Computed values

Compound  Case  Functional  μ at 0.05 Å separation [D]  μ at 0.07 Å separation [D]  μ at 0.1 Å separation [D]  μ at 0.125 Å separation [D]  μ at 0.15 Å separation [D]  μ at 0.2 Å separation [D]
lithium–boron neutral-atom pair in isolation  lowest electronic state found, positive when B carries the partial positive charge  scalar-relativistic r2SCAN  -0.05  -0.11  -0.23  -0.36  -0.50  -0.78